First-principles data

HISS + transition-state theory with r2SCAN prefactors run on oxygen vacancy in amorphous In–Zn–O (In:Zn = 1:3), sample #5, 153 atoms (remark: a learned potential made the glass; not checked against measurements) finished: diffusion activation energy of the defect (charge state +2, 100–400 °C) = 1.53 eV, log10 of the frequency factor D_0 for diffusion in cm²/s, charge +2, 100–400 °C = 0.3
HISS + transition-state theory with r2SCAN prefactors run on H_i defect in amorphous In-Sn-Zn oxide, cation ratio In:Sn:Zn = 4:1:1, sample #2, 150 atoms (remark: a learned potential made the glass; the activation energy is too high, to judge by measurements on In-Ga-Zn oxides) finished: diffusion activation energy of the defect (charge state +1, 100–400 °C) = 1.10 eV, log10 of the frequency factor D_0 for diffusion in cm²/s, charge +1, 100–400 °C = -1.9
HISS + transition-state theory with r2SCAN prefactors run on H_i defect in amorphous In-Ga-Sn oxide, cation ratio In:Ga:Sn = 4:1:1, sample #3, 155 atoms (remark: a learned potential made the glass; the activation energy is too high, to judge by measurements on In-Ga-Zn oxides) finished: diffusion activation energy of the defect (charge state +1, 100–400 °C) = 1.38 eV, log10 of the frequency factor D_0 for diffusion in cm²/s, charge +1, 100–400 °C = -1.3